Simulation summary

G0W0@ωB97X-D3(BJ)//ωB97X-D3(BJ) run on gaseous ZnMe(dmp), name: (3-dimethylaminopropyl)(methyl)zinc (remark: not checked against measurements) finished: binding energy of occupied level 20 (counted from the highest, with levels of like energy grouped) = 22.0 eV, binding energy of occupied level 21 (counted from the highest, with levels of like energy grouped) = 23.4 eV, binding energy of occupied level 22 (counted from the highest, with levels of like energy grouped) = 24.5 eV, binding energy of occupied level 23 (counted from the highest, with levels of like energy grouped) = 29.1 eV